DFT results

| Formula | Space group | Method | Result |
|---|---|---|---|
| CaCe2Se4 | I-42d | HSE | calculated energy band gap 2.61 eV |
| CeF6NaSr | P3 | r2SCAN+U | magnetic moment 0.00 μ_B/atom |